DFT results

With RPBE, we obtain for cubic aluminum (Fm-3m) (in hydrostatic tension) a negative pressure −P at an average linear strain of 12% of 11.2 GPa, a negative pressure −P at an average linear strain of 14% of 11.3 GPa, a negative pressure −P at an average linear strain of 16% of 11.2 GPa and a negative pressure −P at an average linear strain of 18% of 11.0 GPa.
With DFT (PBEsol), we obtain for rhombohedral lithium niobate (R3c) (LiNbO3-type structure, in hydrostatic tension) a negative pressure −P at an average linear strain of 0.8% of 2.52 GPa, a negative pressure −P at an average linear strain of 2% of 5.58 GPa and a negative pressure −P at an average linear strain of 4% of 8.36 GPa.
Calculations on WSi2 (I4/mmm) (C11b structure, in hydrostatic tension) with DFT (r2SCAN) yield a negative pressure −P at an average linear strain of 0.8% of 5.29 GPa, a negative pressure −P at an average linear strain of 2% of 12.2 GPa, a negative pressure −P at an average linear strain of 4% of 21.1 GPa, a negative pressure −P at an average linear strain of 6% of 27.5 GPa and a negative pressure −P at an average linear strain of 8% of 31.8 GPa.
Calculations on cubic nickel monoaluminide (Pm-3m) (in hydrostatic tension) with DFT (r2SCAN) yield a negative pressure −P at an average linear strain of 0.8% of 4.03 GPa, a negative pressure −P at an average linear strain of 2% of 9.25 GPa, a negative pressure −P at an average linear strain of 4% of 16.1 GPa, a negative pressure −P at an average linear strain of 6% of 21.2 GPa and a negative pressure −P at an average linear strain of 8% of 24.8 GPa.